- MgAu2Al (Fm-3m): r2SCAN volume per atom 16.7 Å³/atom
- PdNbRbAs$_2$ (I$\bar{4}$m2): r2SCAN ΔE$_f$ -0.68 eV/atom
- Zn$_3$YN$_3$ (P6$_3$/mmc): r2SCAN conduction-band effective mass 0.17 m_0
- Be$_2$TiScGe$_2$ (P6$_3$/mmc): PBEsol with the coupling to phonons Sommerfeld coefficient 7.88 mJ/(mol K²)
- ZnSrPF (P4/nmm): r2SCAN ρ 4.64 g cm⁻³, E$_{compound}$ − E$_{competing}$ phases -8 meV atom⁻¹, cohesive energy 4.00 eV/atom
- HfNaSe$_2$ (P$\bar{3}$m1): LDA ΔE$_f$ -1.29 eV/atom
- BiBa (P6$_3$/mmc): PBE net magnetization 0.00 Bohr magnetons per atom
- HfSmN$_2$Br (P3m1), temperature: 300: Boltzmann equation in PET-OMat, on a structure that the potential relaxed and DFT didn't κ$_C$/(κ$_P$ + κ$_C$) at room temperature (phonon BTE, ML potential) 1 %, four-phonon scattering rate normalized to the total rate for heat-carrying phonons at room temperature (BTE with MLP force constants) 8 %, Λ$_{50}$ at room temperature (phonon BTE, MLIP) 26.6 nm